{"compound": "aminated monoclinic HfO2(001), with 3.8 bridging NH2 and 3.8 bridging OH per nm²", "system": "C atom (in C8H25HfN4; bonded to 3 H and N; one of 8 alike) of reacted Hf(NMe2)4 (turned into C8H25HfN4 (with H from the slab, on N and O)), coverage 0.95 per nm²", "method": "r2SCAN ΔSCF on r2SCAN+rVV10 geometries", "remark": "its lab check passed, but had no case like this; the surface is metastable, as it has a lower form; other products may be lower", "core-level C 1s binding energy (from the vacuum level of the adsorbate-free surface, calibrated to one measured line) [eV]": 289.60}
{"compound": "hydroxyl-covered anatase TiO₂(001) with a terminal OH density of 4.7 × 10¹⁴ cm⁻²", "system": "C atom (in C11H18OTi; bonded to 3 H and C; one of 5 alike) of the adsorbed product of the step O-H* + O-Ti(C5Me5)(OMe)2* → (O)2Ti(C5Me5)(OMe)* + MeOH (earlier: Ti(C5Me5)(OMe)3 binds at O-H and loses OMe as MeOH), θ = 0.78 nm⁻²", "method": "r2SCAN ΔSCF on r2SCAN+rVV10 geometries", "remark": "its lab check passed, but had no case like this; the real surface's full reconstruction is left out; the product may have lower forms", "core-level C 1s binding energy (from the vacuum level of the adsorbate-free surface, calibrated to one measured line) [eV]": 290.32}
{"compound": "TMS-functionalized α-cristobalite SiO₂(101) with 2.4 O-TMS and 2.4 OH per nm²", "system": "C atom (in a molecule with no bond to the surface; bonded to 2 H, O and C) of intact adsorbed BuOH, θ = 0.61 nm⁻²", "method": "PBEsol ΔSCF on r2SCAN+rVV10 geometries", "remark": "its lab check passed, but had no case like this; one of several forms of this termination", "core-level C 1s binding energy (from the vacuum level of the adsorbate-free surface, calibrated to one measured line) [eV]": 290.96}
{"compound": "clean, distorted cubic TaN(100) surface", "system": "C atom (in CH3O; bonded to 3 H and O) of reacted SiMe3(OMe) (split into C3H9Si (on N) and CH3O (on Ta)), θ = 0.65 nm⁻²", "method": "PBEsol ΔSCF on r2SCAN+rVV10 geometries", "remark": "its lab check passed, but had no case like this; the thin slab distorts; the surface is metastable, as it has a lower form; the slab is probably too thin, so it may be 0.4 eV off; other products may be lower", "core-level C 1s binding energy (from the Fermi level, calibrated to one measured line) [eV]": 286.55}
{"compound": "pristine Pt(111)", "system": "C atom (bonded to 3 H and C) of intact adsorbed EtSH, θ = 0.94 nm⁻²", "method": "RPBE ΔSCF on r2SCAN+rVV10 geometries", "remark": "its lab check passed, but had no case like this", "core-level C 1s binding energy (from the Fermi level, calibrated to one measured line) [eV]": 284.42}
{"compound": "pristine Co(0001)", "system": "C atom (bonded to 2 H, C and Al; C-C 1.53 Å, C-Al 2.03 Å) of intact adsorbed AlEt3, θ = 1.19 nm⁻²", "method": "PBEsol ΔSCF on r2SCAN+rVV10 geometries", "remark": "its lab check passed, but had no case like this; partly dissociated, with a bond stretched by over 18%; at best metastable, as a reacted form is lower", "core-level C 1s binding energy (from the Fermi level, calibrated to one measured line) [eV]": 283.28}
{"compound": "(1̄11)-oriented monoclinic ZrO₂ after surface hydroxylation (4.5 × 10¹⁴ OH/cm² in bridging sites)", "system": "C atom (bonded to 3 H and N; C-N 1.45 Å) of intact adsorbed Zr(NEtMe)4, θ = 0.75 nm⁻²", "method": "HSE06 ΔSCF on r2SCAN+rVV10 geometries", "remark": "its lab check passed, but had no case like this; a bond of the surface opens", "core-level C 1s binding energy (from the vacuum level of the adsorbate-free surface, calibrated to one measured line) [eV]": 290.44}
{"compound": "amorphous Al₂O₃ surface with OH at an areal density of 7.2 nm⁻²", "system": "C atom (in a molecule with no bond to the surface; bonded to 2 H, C and Ru; one of 2 alike) of intact adsorbed (2,4-dimethylpentadienyl)(ethylcyclopentadienyl)ruthenium, θ = 0.90 nm⁻²", "method": "r2SCAN ΔSCF on r2SCAN+rVV10 geometries", "remark": "its lab check passed, but had no case like this; one small patch, and a learned potential made the glass; the surface is metastable, as it has a lower form", "core-level C 1s binding energy (from the vacuum level of the adsorbate-free surface, calibrated to one measured line) [eV]": 288.78}